First-principles data

Q: What does HSE06 on r²SCAN geometries give for a Zn atom (bonded to 4 O; 2.95 Å from the defect) at interstitial H (charge -1; as a hydroxyl; nearest metals Ga at 2.5 Å, In at 2.7 Å, In at 2.9 Å, In at 2.9 Å and Zn at 3.0 Å) in amorphous form of InGaZnO4 (remark: such values missed their lab check; a learned potential made the glass; it may ionize in a larger cell; metals trap two of the electrons, and in HSE06 such forms are almost never as stable as charge +1; includes a lasting rearrangement of the glass; the sign means little, as η is near 1)?
A: The ⁶⁷Zn NQCC (C_Q) is -23.7 MHz.